Simulation summary

At the DD-RSH-CAM level, In replacing W (In_W) in WO₃ (space group P2₁/c, monoclinic) (remark: this charge state isn't settled) shows a distance from the In atom to its nearest neighbour, O (charge +1) of 2.02 Å, a displacement of the In atom from the lattice site (charge +1) of 0.38 Å, a distance from the In atom to its nearest neighbour, O (charge 0) of 2.00 Å, a displacement of the In atom from the lattice site (charge 0) of 0.47 Å, a distance from the In atom to its nearest neighbour, O (charge -2) of 2.05 Å and a displacement of the In atom from the lattice site (charge -2) of 0.20 Å.
At the DFT-HSE06 level, In replacing Cu (In_Cu) in Cu₂O (space group Pn3̄m, cubic) shows a distance from the In atom to its nearest neighbour, O (charge +1) of 2.17 Å, a displacement of the In atom from the lattice site (charge +1) of 0.02 Å, a distance from the In atom to its nearest neighbour, O (charge 0) of 2.28 Å and a displacement of the In atom from the lattice site (charge 0) of 0.31 Å.
At the DFT-r2SCAN level, In replacing Pb (In_Pb) in ordered PbZr₀.₅Ti₀.₅O₃ (space group R3m, rhombohedral) (site 3a, first coordination shell 9 × O, average site–O distance 2.77 Å) shows a distance from the In atom to its nearest neighbour, O (charge +1) of 2.25 Å and a displacement of the In atom from the lattice site (charge +1) of 0.20 Å.